DFT results

When ordered Ni<sub>2</sub>Ge<sub>0.5</sub>Si<sub>0.5</sub> (No. 31) is calculated with DFT (LDA), the electronic DOS in a window of about ±0.4 eV centered on the Fermi energy is 0.441 states/eV per atom.
When neutral antisite Sc on the Re sublattice in Re1 Sc1 Ta1 Zn1 (No. 216) (32 atoms per supercell) is calculated with DFT-PBEsol, the electronic DOS in a window of about ±0.4 eV centered on the Fermi energy is 0.708 states/eV per atom.
When a Fe atom occupying a Ni lattice site in nickel monoaluminide (No. 123) (6.25% Fe-doped, under -1% (001) epitaxial strain) is calculated with DFT-PBE, the electronic DOS in a window of about ±0.4 eV centered on the Fermi energy is 0.469 states/eV per atom.
We ran optB88-vdW on a Ta atom occupying a Nb lattice site (site 1 of 2) in N3 Nb2 V1 (No. 187) (8.33% Ta-doped) and found that its electronic DOS in a window of about ±0.4 eV centered on the Fermi energy is 0.203 states/eV per atom.
We ran DFT-PBE on an Au atom occupying a Cu lattice site in ordered Sr<sub>0.5</sub>Ca<sub>0.5</sub>CuO<sub>2</sub> (No. 139) (12.5% Au-doped) and found that its electronic DOS in a window of about ±0.4 eV centered on the Fermi energy is 0.188 states/eV per atom.
We ran DFT (r2SCAN) on a Sb atom occupying a Se lattice site (next to 2 Pt and 1 Zr) in a sheet of Pt2 Se3 Te3 Zr1 (16.7% Sb-doped) and found that its electronic DOS in a window of about ±0.4 eV centered on the Fermi energy is 0.213 states/eV per atom.
When N substituting for Se (next to 3 Sn) in HfSn3Se8 (R-3m) (1 in 16) is calculated with DFT-PBE (remark: doubtful), the electronic DOS in a window of about ±0.4 eV centered on the Fermi energy is 0.304 states/eV per atom.
We ran DFT (r2SCAN) on an In atom occupying a Hg lattice site in Ca1 Hg1 (No. 65) (+1% biaxial strain in the (110) plane, 1/16 doping) (remark: doubtful) and found that its electronic DOS in a window of about ±0.4 eV centered on the Fermi energy is 0.558 states/eV per atom.
We ran DFT (r2SCAN) on Hg1 Mn1 O3 (No. 221) (remark: doubtful) and found that its electronic DOS in a window of about ±0.4 eV centered on the Fermi energy is 0.161 states/eV per atom and its spin polarization around the Fermi energy is 19.26 %.
We ran DFT-PBEsol on C1 Si5 (No. 44) and found that its electronic DOS in a window of about ±0.4 eV centered on the Fermi energy is 0.090 states/eV per atom.
We ran LDA+U on Ba2 O6 Sb1 V1 (No. 6) and found that its electronic DOS in a window of about ±0.4 eV centered on the Fermi energy is 0.113 states/eV per atom, its spin polarization around the Fermi energy is 59.97 % and its largest on-site spin moment is 0.732 μ_B.
When a neutral vacant Ge site in C3 Ge1 Si4 (No. 215) (64 atoms per supercell) is calculated with PBE+D3 (remark: doubtful), the electronic DOS in a window of about ±0.4 eV centered on the Fermi energy is 0.052 states/eV per atom.
We ran DFT (r2SCAN) on Cl substituting for C (site 3 of 4) in TiHfCN (Pm) (12.5% Cl) and found that its electronic DOS in a window of about ±0.4 eV centered on the Fermi energy is 0.316 states/eV per atom.
When a neutral vacant vanadium site in Mo1 N2 V1 (No. 187) (32 atoms per supercell) is calculated with DFT-PBEsol, the electronic DOS in a window of about ±0.4 eV centered on the Fermi energy is 0.481 states/eV per atom.
We ran DFT-PBE on Al4 Cu1 Ni3 (No. 65) and found that its electronic DOS in a window of about ±0.4 eV centered on the Fermi energy is 0.317 states/eV per atom.
We ran revTPSS on a P atom occupying a C lattice site (site 1 of 2) in ordered Si<sub>2.5</sub>Ge<sub>0.5</sub>C<sub>2</sub> (No. 119) (25% P-doped) and found that its electronic DOS in a window of about ±0.4 eV centered on the Fermi energy is 0.110 states/eV per atom.